Computed values

cesium titanium fluoride Cs₄TiF₁₀ [#5] by G₀W₀@r2SCAN => least direct gap by G0W0 from r2SCAN 6.03 eV, excess of the least direct gap over the band gap by G0W0 from r2SCAN 0.00 eV